First-principles data

Task: estimate the ωB97X-D3(BJ) result for gaseous NbCl4(SMe)⁻ (doublet, anion of: tetrachloro(methanethiolato)niobium).
Answer: maximum Cl-Nb-S angle 115 deg